First-principles data

PBE0 predicts that La on Zr's site next to Ti on Zr's site in monoclinic ZrO2 (space group P21/c) has a pair binding energy for La_Zr^0 + Ti_Zr^0 ⇌ (La_Zr-Ti_Zr)^0 (positive means attraction) of 0.65 eV, a pair binding energy for La_Zr^-1 + Ti_Zr^0 ⇌ (La_Zr-Ti_Zr)^-1 (positive means attraction) of 0.39 eV and a pair binding energy for La_Zr^-1 + Ti_Zr^-1 ⇌ (La_Zr-Ti_Zr)^-2 (positive means attraction) of 0.01 eV.
HSE06 predicts that an Y-on-Al substitution adjacent to a N-on-O substitution in alpha-aluminum oxide (remark: N_O–Y_Al(+4) may not be converged; the host may rearrange around N_O–Y_Al(+4); N_O(+4) may not be converged) has a pair binding energy for EF at the VBM (positive means attraction) of 0.65 eV.
PBE0 predicts that a Ga vacancy adjacent to a Ca-on-Ga substitution in β-gallium(III) oxide (remark: Ca_Ga–v_Ga(0) can rearrange into a lower defect; Ca_Ga–v_Ga can rearrange into a lower defect; v_Ga(+1) can rearrange into a lower defect; the host may rearrange around v_Ga(+1); v_Ga can rearrange into a lower defect) has a pair binding energy for Ca_Ga^-1 + V_Ga^+1 ⇌ (Ca_Ga-V_Ga)^0 (positive means attraction) of 1.26 eV.
r²SCAN gives an O vacancy adjacent to a Mg-on-Si substitution in quartz (silica) (space group P3_221) a pair binding energy for Mg_Si^-1 + V_O^+2 ⇌ (Mg_Si-V_O)^+1 (positive means attraction) of 4.06 eV, a pair binding energy for Mg_Si^-1 + V_O^0 ⇌ (Mg_Si-V_O)^-1 (positive means attraction) of 2.57 eV and a pair binding energy for Mg_Si^-2 + V_O^0 ⇌ (Mg_Si-V_O)^-2 (positive means attraction) of 0.54 eV.
HSE06 gives a W-on-Hf substitution adjacent to a S-on-O substitution in m-hafnia (remark: S_O–W_Hf(+8) may not be converged; the host may rearrange around S_O–W_Hf(+8); the host may rearrange around S_O(+6); S_O(+6) may not be converged; a level of S_O–W_Hf may be missing) a pair binding energy for S_O^+6 + W_Hf^+2 ⇌ (S_O-W_Hf)^+8 (positive means attraction) of -2.05 eV.
PBE0 gives an Y-on-Al substitution adjacent to a C-on-N substitution in wurtzite aluminum nitride a pair binding energy for C_N^+3 + Y_Al^0 ⇌ (C_N-Y_Al)^+3 (positive means attraction) of 1.44 eV, a pair binding energy for C_N^0 + Y_Al^0 ⇌ (C_N-Y_Al)^0 (positive means attraction) of 0.63 eV and a pair binding energy for C_N^-1 + Y_Al^0 ⇌ (C_N-Y_Al)^-1 (positive means attraction) of -0.17 eV.
PBE0 predicts that an Y-on-Zr substitution adjacent to a Sc-on-Hf substitution in ordered Hf0.5Zr0.5O2 (space group Pc) (an ordered alloy) (remark: the host may rearrange around Sc_Hf–Y_Zr(+1); the host may rearrange around Sc_Hf(+1)) has a pair binding energy for Sc_Hf^+1 + Y_Zr^0 ⇌ (Sc_Hf-Y_Zr)^+1 (positive means attraction) of 0.92 eV.
HSE06 predicts that F on S's site next to Ta on Mo's site in 2H-MoS2 (space group P63/mmc) has a pair binding energy for EF at the VBM (positive means attraction) of 0.83 eV, a pair binding energy for EF at midgap (positive means attraction) of 0.67 eV, a pair binding energy for EF at the CBM (positive means attraction) of 0.29 eV and a pair binding energy for neutral pair from neutral constituents (positive means attraction) of 1.39 eV.